DFT results

CoPd2Pt (P4mm)
functional: DFT-r2SCAN
E<sub>f</sub>: -0.08 eV atom⁻¹

TiTa<sub>2</sub>VC<sub>4</sub> (P2/m)
functional: DFT-r2SCAN
E<sub>f</sub>: -0.73 eV atom⁻¹